DFT results

Compound & Space group & Method & Remark & Result \\
\hline
ZrTiNiSi$_3$ & #38 & r2SCAN & - & lattice constant a 3.612 Å; lattice constant b 3.725 Å; lattice constant c 13.46 Å; density 5.174 g/cm³; mean distance to the nearest neighbour 2.531 Å \\
CsNaO & #129 & PBEsol & - & static dielectric constant 25.3 \\
MgCd$_4$ZnTe$_6$ & #156 & PBEsol & doubtful & mean electronic relative permittivity 8.087; mean lattice thermal conductivity at 300 K 3.509 W/(m K); lattice thermal conductivity across the c axis at 300 K 3.753 W/(m K); lattice thermal conductivity along the c axis at 300 K 3.022 W/(m K); mean lattice thermal conductivity at 300 K with a single isotope of each element 3.568 W/(m K); long-wavelength refractive index (mean over directions) 2.844 \\
AuIn$_2$SnBi & #156 & LDA & - & lowest optical phonon at the zone centre (negative if imaginary) 53.51 cm⁻¹ \\
TaNbW$_2$ & #44 & MS2 & - & volume 16.5 Å³/atom \\
Cs$_4$Rb$_2$OTe$_2$ & #12 & r2SCAN & - & mean electron effective mass 0.34 m_e \\
In$_2$SeI$_4$ & #139 & HSE06 & - & theoretical band gap 1.54 eV \\
ZrTiC & #12 & vdW-DF3-opt1 & - & density of states within about 0.2 eV of the Fermi level 0.612 states/eV per atom \\
Hf$_2$PbSiO$_8$ & #35 & BEEF-vdW & - & shear modulus (Hill average) 95.53 GPa; Young's modulus (Hill average) 245.1 GPa; Poisson's ratio (Hill average) 0.283; longitudinal speed of sound in a polycrystal 6.149 km/s; transverse speed of sound in a polycrystal 3.383 km/s \\
Si5C3Ge2 & I-4m2 & GFN1-xTB (tight binding) & - & volume 15.1 Å³/atom \\
InAl$_4$P$_4$N & #160 & PET-MAD-S 1.6+D3(BJ) (machine-learned potential) & - & formation energy -0.57 eV/atom \\
NbW$_3$ & #123 & WC & - & density of states within about 0.4 eV of the Fermi level 0.408 states/eV per atom \\